Formula, System, Theory, Remark, Result
reaction Cu(acac)2* → Cu(CH3C(O)CHC(CH2)O)(acac)* + H* on Al-terminated θ-CuAl2(001) precovered with 15.9 Al per nm², "1.83 nm² cell, acac: acetylacetonate", r2SCAN+rVV10//rev-vdW-DF2, the same calculation in rev-vdW-DF2 missed its lab check on clean surfaces' barriers, energy of the activated complex relative to the reactant in the gas phase -3.10 eV
elementary step MoOCl4* → MoOCl3* + Cl* on O-covered Mo(321) with 10.8 preadsorbed O atoms per nm², surface cell area 1.11 nm², r2SCAN+rVV10//rev-vdW-DF2, "the same calculation in rev-vdW-DF2 missed its lab check on clean surfaces' barriers; the barrier may be too high, as the path starts above the reactants' lowest state; the layer rearranges into a higher form than its reference, and a lower one may exist", "energy of the activated complex relative to the reactant in the gas phase -2.98 eV; TS energy shift, covered minus clean surface, gas-referenced 4.55 eV"
reaction RuCp2* → Ru(cyclo[CCHCHCHCH])(Cp)* + H* on Al-terminated RuAl(100), -, RPBE//rev-vdW-DF2, "the barrier may be too low, as DFT didn't follow the whole path", energy of the activated complex relative to the reactant in the gas phase 1.44 eV
reaction Ru(acac)2(CO)2* → Ru(CH3C(O)CHC(CH2)O)(acac)(CO)2* + H* on Ru(0001) precovered with 5.0 H per nm², "1.59 nm² cell, acac: acetylacetonate", RPBE//rev-vdW-DF2, the search may have missed a lower arrangement of the layer; any barrier to entering the layer is left out, energy of the activated complex relative to the reactant in the gas phase 0.80 eV
reaction NiCp2* → Ni(cyclo[CCHCHCHCH])(Cp)* + H* on Ni/Si-terminated NiSi(111) precovered with 1.9 (Cp) per nm², surface cell area 1.54 nm², optB88-vdW//rev-vdW-DF2, the same calculation in rev-vdW-DF2 missed its lab check on clean surfaces' barriers; any barrier to entering the layer is left out, energy of the activated complex relative to the reactant in the gas phase -0.61 eV
the reaction HI* → H* + I* on Al/Ni-terminated NiAl(110) precovered with 10.7 O per nm², 0.94 nm² cell, optB88-vdW//rev-vdW-DF2, the same calculation in rev-vdW-DF2 missed its lab check on clean surfaces' barriers; the surface itself rearranges; any barrier to entering the layer is left out; the saddle is mainly another motion than the bond's breaking, energy of the activated complex relative to the reactant in the gas phase -0.16 eV
splitting of adsorbed SiH3F into adsorbed SiH2F and one hydrogen adatom on the silicon-terminated (10-11) plane of hexagonal MoSi2, -, RPBE//rev-vdW-DF2, the saddle is mainly another motion than the bond's breaking, energy of the activated complex relative to the reactant in the gas phase 0.43 eV
reaction Rh(acac)(cod)* → Rh(CH3C(O)CHC(CH2)O)(cod)* + H* on Rh(111) precovered with 2.5 CH3 per nm², "1.57 nm² cell, acac: acetylacetonate, cod: 1,5-cyclooctadiene", RPBE//rev-vdW-DF2, the search may have missed a lower arrangement of the layer; any barrier to entering the layer is left out, energy of the activated complex relative to the reactant in the gas phase 0.90 eV
CH2NH* decomposition to CHNH* + H* on the Si termination of C49-TiSi2(021) in the a < c < b cell setting, -, rev-vdW-DF2, this method missed its lab check, energy of the activated complex relative to the reactant in the gas phase -1.13 eV
reaction Ir(MeCp)(chd)* → Ir(MeCp)* + chd* on Ir(111), "chd: 1,3-cyclohexadiene", RPBE//rev-vdW-DF2, "the path may rise further; only an estimate, as no saddle converged", energy of the activated complex relative to the reactant in the gas phase 2.16 eV
surface decomposition of SiCl2F2* to SiClF2* + Cl* on the Si termination of CoSi2(111), -, RPBE//rev-vdW-DF2, -, energy of the activated complex relative to the reactant in the gas phase 1.48 eV
the reaction C2H4* → CH2CH* + H* on Al-terminated Al3Ti(110), -, RPBE//rev-vdW-DF2, -, energy of the activated complex relative to the reactant in the gas phase 1.01 eV
dissociation of surface-bound cyclo[CH(SiI3)CHCHCHCH] into cyclo[CH(SiI2)CHCHCHCH]* and I* on NbSi2(10-12) terminated by Si, -, RPBE//rev-vdW-DF2, "the surface itself rearranges; the barrier may be too low, as DFT didn't follow the whole path", energy of the activated complex relative to the reactant in the gas phase 0.94 eV
reaction TaCp(CO)4* → Ta(cyclo[CCHCHCHCH])(CO)4* + H* on Si-terminated TaSi2(10-12), -, RPBE//rev-vdW-DF2, the surface itself rearranges, energy of the activated complex relative to the reactant in the gas phase 2.25 eV
SiHI3* → SiHI2* + I* on Co/Si-terminated CoSi(100), -, r2SCAN+rVV10//rev-vdW-DF2, "the same calculation in rev-vdW-DF2 missed its lab check; the barrier may be too low, as DFT didn't follow the whole path; it probably has a faster way to split; the slab's lower magnetic state isn't used", energy of the activated complex relative to the reactant in the gas phase -2.75 eV
surface decomposition of SiF3I* to SiF3* + I* on the Si termination of NiSi2(111), -, RPBE//rev-vdW-DF2, -, energy of the activated complex relative to the reactant in the gas phase 0.77 eV
Al(CH3CH(CH2)CH3)2(Me-amd)* → Al(CH3CH(CH2)CH3)(Me-amd)* + CH3CH(CH2)CH3* on the Al/Co-terminated CoAl(110) surface, "Me-amd: N,N'-dimethylacetamidinate", r2SCAN+rVV10//rev-vdW-DF2, the same calculation in rev-vdW-DF2 missed its lab check; the saddle has no imaginary mode on a rigid slab; the slab's lower magnetic state isn't used, energy of the activated complex relative to the reactant in the gas phase -2.08 eV
decomposition of surface-bound SiH3OC(CH3)(CHC(CH3)(O)) to adsorbed acetylacetonate and adsorbed SiH3 on nickel (111), acac: acetylacetonate, RPBE//rev-vdW-DF2, "the path may rise further; it probably has a faster way to split; only an estimate, as no saddle converged", energy of the activated complex relative to the reactant in the gas phase 0.70 eV
SiBrI3(ads) → SiBrI2(ads) + I(ads) on Si-terminated tetragonal WSi2(112), -, r2SCAN+rVV10//rev-vdW-DF2, the same calculation in rev-vdW-DF2 missed its lab check, energy of the activated complex relative to the reactant in the gas phase -2.10 eV
H dissociation step SiH3OC(CH3)(CHC(CH3)(O))(ad) → SiH2OC(CH3)(CHC(CH3)(O))(ad) + H(ad) on the Si-terminated RhSi(011) slab (MnP-type bulk cell with b < a < c), -, r2SCAN+rVV10//rev-vdW-DF2, the same calculation in rev-vdW-DF2 missed its lab check; the saddle is mainly another motion than the bond's breaking, energy of the activated complex relative to the reactant in the gas phase -2.06 eV